Σ31 (51-60)[0001] symmetric tilt grain boundary in hcp Ru by DFT-r2SCAN (remark: a lower structure may exist) => minimum Ru–Ru separation 2.38 Å